{"formula": "amorphous In-Zn oxide (In:Zn = 1:2)", "case": "O atom (bonded to 1 In and 4 Zn; to 1 In and 3 Zn without the defect; 2.85 Å from the defect) at an O vacancy (charge +2; the missing O was bonded to 1 In and 3 Zn; nearest metals Zn at 1.9 Å, Zn at 2.3 Å, In at 2.3 Å, Zn at 2.6 Å and Zn at 2.9 Å)", "xc": "r2SCAN", "remark": "not checked against measurements; a learned potential made the glass; without the cell's charged background, about 0.2 eV higher per unit of positive charge; with the core hole its sign may differ", "initial-state ΔBE(O 1s) vs. the O mean in the defect-free film [eV]": -0.39, "initial-state O 1s core-level binding energy shift relative to the same atom in the defect-free structure [eV]": 0.08}
{"formula": "wurtzite GaN", "sg": "P6₃mc, #186", "case": "interstitial Ta atom (Taᵢ), overall spin moment 0 μB when the defect charge is +5, 1 μB when it is +4", "xc": "HISS", "remark": "the same atoms are lower as another defect; an unsure charge correction; such values missed their lab check", "emission bandwidth at 0 K for electron capture by a center of charge +5 [eV]": 0.44}
{"formula": "m-ZrO₂", "case": "Nb-vacancy pair (Nb_Zr–V_O), charge +2, spin 1/2, on the O site with 3 Zr at a mean 2.09 Å, about C1 symmetry, nucleus: O with 1 Nb at 1.93 Å and 2 Zr at 2.18 to 2.24 Å, 1.93 Å from the atom with the most spin", "xc": "r2SCAN on HSE06 geometries", "Voronoi spin population of the atom [electrons]": 0.016}
{"formula": "gaseous La(SiMe3)Cl2⁺", "case": "doublet, cation of: dichloro(trimethylsilyl)lanthanum", "xc": "ωB97X-D3(BJ)", "Hirshfeld charge on La [e]": 0.97, "Hirshfeld fragment charge of the Me3Si group [e]": 0.52, "Hirshfeld atomic charge of each Cl [e]": -0.24, "integrated spin density on the La atom (Hirshfeld partitioning)": 0.27, "Hirshfeld spin population of the SiMe3 ligand": 0.68, "Hirshfeld spin population on each Cl atom": 0.02}
{"formula": "elementary step Mo(cyclo[C(CH₂CH₂)CHCHCHCH])(ads) → Mo(ads) + cyclo[C(CH₂CH₂)CHCHCHCH](ads) on the Mo(110) surface", "xc": "harmonic transition-state theory on optB88-vdW//rev-vdW-DF2", "remark": "the same calculation in rev-vdW-DF2 missed its lab check on barriers; the barrier may be far too high, as the path may not begin at the reactant's lowest pose", "log10 of the reverse rate coefficient in s⁻¹ per surface site at 300 °C, for unit coverages of the reacting species": 6.7}
{"formula": "pristine Cu₂O (111) facet", "case": "surface Cu atom (bonded to O, and to 2 C of the adsorbate; 0.4 Å below the adsorbate-free surface's top heavy atom) beside intact adsorbed Ru(EtCp)2, surface coverage 0.81 nm⁻²", "xc": "r2SCAN ΔSCF on r2SCAN+rVV10 geometries", "remark": "its lab check passed, but had no case like this; another termination may be more stable; the surface is metastable, as it has a lower form; its calibration, in a metal, may not carry over; less sure for a transition metal in a compound", "Cu 2p3/2 binding energy (referenced to the vacuum level of the adsorbate-free surface, calibrated to one measured line) [eV]": 937.91}
{"formula": "monoclinic HfO₂", "sg": "P2₁/c, #14", "case": "C-Sr pair (C_O–Sr_Hf), most stable geometry for each charge state", "xc": "r2SCAN", "remark": "the pair may not be bound; the supercell may bias an open shell's anisotropy; not checked against measurements", "min eig(Pij), elastic dipole tensor, q = -3, EF − E_VBM = 0 (positive for expansion) [eV]": 20.9, "middle of the three eigenvalues of the elastic dipole P, charge state q = -3, Fermi level pinned at the VBM, P > 0 for expansion [eV]": 28.5, "largest principal value of the elastic dipole tensor in charge state -3 with the Fermi level at the VBM (positive for lattice expansion) [eV]": 37.9}
{"formula": "HfSiO4", "sg": "I41/amd", "case": "F on O's site next to Si on Hf's site, charge +1, atom: Si with 5 O at 1.70 to 1.99 Å and 1 Si at 2.55 Å, part of the defect", "xc": "PBEsol ΔSCF on r2SCAN geometries", "remark": "such values missed their lab check; the frozen core may make Si's shifts 10 to 20% too large", "change in silicon 2p binding energy from its perfect-crystal value [eV]": 2.52}
{"formula": "β-Si3N4(0001) with 6.0 NH2 and 6.0 NH per nm²", "case": "band of the rock of NH2 bonded to Si (mixed with the antisymmetric Si-N stretch of NH bonded to two Si; 2 modes per cell) at the reacting site before the step N-H* + SiH3(NiPr2) → N-SiH3* + HNiPr2, 1.5 nm² cell", "xc": "rev-vdW-DF2", "remark": "not checked against measurements; less sure, as it couples to atoms that were held", "IR band intensity per simulation cell (electric field along the surface normal) [km/mol]": 4.0}
{"formula": "O vacancy with added S near the amorphous La₂O₃/amorphous SiO₂ interface", "case": "at a depth of 1.8 Å in amorphous La₂O₃ from interface 1", "xc": "r2SCAN", "remark": "one site in one model; the defect moves or rebonds away from this site; a lower structure may be missing; includes a wider rearrangement of the stack; an unsure charge correction; its depth differs with its charge; not checked against measurements", "energy required to remove the S atom to a free neutral atom at fixed defect charge +2 [eV]": 4.08}
{"formula": "adatom of palladium on the (100)-oriented surface of MnP-type PdSi terminated by silicon atoms", "case": "ideal bulk termination", "xc": "r2SCAN + transition-state theory with r2SCAN vibrations", "remark": "this method missed its lab check on pure metals' adatoms; its lowest form is Pd on Si's site plus Si adatom; a lower path may exist; a lower form of the defect may exist; may not be converged with the cell's size; another, rearranged cut of this plane is lower; this ideal face wouldn't be stable in equilibrium", "log10 of the defect diffusion coefficient in cm²/s at 300 °C perpendicular to [010]": -7.1, "log10 surface mass diffusivity δD [cm³/s], stoichiometric crystal, across [010], 100 °C": -24.0, "log10 surface mass diffusivity δD [cm³/s], stoichiometric crystal, across [010], 300 °C": -19.3, "log10 surface mass diffusivity δD [cm³/s], stoichiometric crystal, across [010], 400 °C": -18.0}
{"formula": "gaseous Mn(CO)(NH3)", "case": "name: ammine(carbonyl)manganese", "xc": "ωB97M-V//ωB97X-D3(BJ)", "remark": "not checked against measurements; spin-contaminated; a ground state's spin is unsure", "adiabatic electron affinity EA_ad [eV]": 0.16}
{"formula": "IrO₂", "sg": "P4₂/mnm, #136", "case": "Ga solute, chemical-potential range limited by precipitation of the pure elements or by vacancies forming spontaneously, without other compounds as competing phases", "xc": "RPBE on r2SCAN geometries", "remark": "not checked against measurements", "equilibrium interstitial diffusion activation energy Q in the Ir-rich limit, measured from its lowest-energy site [eV]": 5.14, "equilibrium interstitial diffusion activation energy Q in the O-rich limit, measured from its lowest-energy site [eV]": 6.96}
{"formula": "clean (110) face of TiO₂ in the rutile structure", "case": "Cl atom (in Cl3Si; bonded to Si, and to Ti of the surface; Cl-Si 2.18 Å, Cl-surface Ti 2.66 Å) of the adsorbed product of the step Si2Cl6 → SiCl3* + SiCl3* (SiCl3 = trichlorosilyl), surface coverage 0.87 nm⁻²", "xc": "r2SCAN on r2SCAN+rVV10 geometries", "remark": "the product may have lower forms", "initial-state Bader charge of Cl (no core hole) [e]": -0.71, "Bader charge on core-ionised Cl, counting the hole's positive charge [e]": -0.02, "Bader electrons gained by the adsorbate upon core-hole creation (overestimates the charge transfer)": 0.25}
{"formula": "amorphous In-Ga-Zn oxide (In:Ga:Zn = 3:1:1)", "case": "H atom (neighbours Zn at 1.60 Å (which has 4 O), Zn at 1.68 Å (2 O); nearest O at 2.60 and 2.82 Å) at an O vacancy holding one H (charge -1; as H on metal; the missing O was bonded to 2 In and 2 Zn; nearest metals Zn at 1.7 Å, Zn at 1.9 Å, In at 2.4 Å, Zn at 2.5 Å and Ga at 3.2 Å)", "xc": "HSE06 on r2SCAN geometries", "remark": "such values missed their lab check, which had only other elements; a learned potential made the glass; it may ionize in a larger cell; metals trap two of the electrons, and in HSE06 such forms are almost never as stable as charge +1; includes a lasting rearrangement of the glass", "electric quadrupole coupling constant C_Q of the ²H nucleus [MHz]": 0.104, "quadrupole asymmetry parameter η": 0.05}
{"formula": "wurtzite AlN", "sg": "P63mc", "case": "Pd on Al's site, charge +1, spin 1, about C3v symmetry, nucleus: Pd with 4 N at 2.00 to 2.05 Å, part of the defect and with the most spin", "xc": "DD-PBE0 on HSE06 geometries", "remark": "transition-metal guests' couplings missed their lab check; the orbital term is left out, and may be large", "axial term (A∥ − a)/2 of the hyperfine interaction with the palladium-105 nucleus [MHz]": 25.0}